Compound; Space group; System; measured; Method; Remark; Result
Mo4SSe7; Pm; +1.2% uniaxial strain along [100]; -; PBE+D3(BJ); -; "unit-cell edge length a 5.710 angstrom; b lattice parameter 3.251 angstrom; unit-cell edge length c 12.62 angstrom; density ρ 6.864 g/cm³; mean nearest-neighbour distance 2.496 angstrom; shortest Se nearest-neighbour distance 2.521 angstrom"
NaZnO4; P2/m; uniaxially strained by -0.75% along [010]; -; PBEsol; -; "unit-cell edge length a 3.961 angstrom; b lattice parameter 3.143 angstrom; unit-cell edge length c 5.144 angstrom; density ρ 3.954 g/cm³; mean nearest-neighbour distance 1.667 angstrom; shortest Zn nearest-neighbour distance 2.087 angstrom"
MnFeNi6; P4/mmm; -; -; LDA; -; "unit-cell edge length a 3.453 angstrom; unit-cell edge length c 13.83 angstrom; density ρ 9.323 g/cm³; mean nearest-neighbour distance 2.434 angstrom; shortest Fe nearest-neighbour distance 2.426 angstrom; longest Fe–neighbour distance in the first coordination sphere 2.443 angstrom"
GdCo5; P6/mmm; -; a = 4.97, c = 3.97 Å (hexagonal), density 8.86 g/cm³; PBEsol; not the ground state; "unit-cell edge length a 4.838 angstrom; unit-cell edge length c 3.905 angstrom; density ρ 9.480 g/cm³; mean nearest-neighbour distance 2.466 angstrom"